DFT results

When Au(110) surface (C2/m) (9.9 Å film) is calculated with PBEsol, the average nearest-neighbor distance ⟨dNN⟩ is 2.798 Å, the slab thickness between the outermost nuclei is 7.295 Å and the shortest interatomic distance is 2.798 Å. When CuFeCoGe2 (Pmma) is calculated with LDA (VWN), the density of states N(E) averaged over approximately EF ± 0.4 eV is 0.669 states/eV per atom.